Computed values

Hg2CrO4, sheet
functional: PBE
EA: 5.7 eV

InScSe₃, 2D slab
functional: HSE06
remark: doubtful
EA: 3.8 eV